Calculated properties

Calculations on a free-standing slab model of the anatase (I41/amd) TiO₂ (101) surface containing 6 cation layers (2×1 in-plane supercell, bare slab, 2 Y replacing Ti plus 1 O vacancy in a 39 Å² cell, dopants in the film's middle layers) with PBEsol on r²SCAN+rVV10 geometries (remark: not checked against measurements) yield a solution energy (taking up bixbyite Y2O3 and giving off rutile TiO2) of 1.015 eV per Y and a magnitude of the change on doping in the vacuum-level step of 0.16 eV.
Calculations on an In atom (neighbours O at 2.07, 2.15, 2.22, 2.22, 2.24 and 2.25 Å; nearest metal Zn at 2.99 Å; 6.53 Å from the defect) at interstitial H (charge 0; as a hydroxyl; nearest metals Ga at 2.4 Å, Zn at 2.6 Å, In at 2.7 Å, Ga at 3.2 Å and Zn at 3.2 Å) in underdense amorphous InGaZnO₄ of density 4.75 g/cm³ with DFT-r2SCAN (remark: a learned potential made the glass; it may ionize in a larger cell) yield a net s spin on the atom (in its PAW sphere) of 0.004 electrons, a net p spin on the atom (in its PAW sphere) of 0.000 electrons and a net d spin on the atom (in its PAW sphere) of 0.000 electrons.